Calculated properties

When KNi2TeSe [Cmcm] is calculated with GGA-PBEsol (remark: doubtful: the cell and its end members may not have kept one structure), the energy of mixing ΔE_mix (reference states: KNi2Te2 and KNi2Se2, both in space group I4/mmm) is -2.251 meV per atom.

When the (100) surface of YTiGe [I4/mmm] (4.0 Å film) is calculated with HSE12 (remark: doubtful), the EA is 3.0 eV.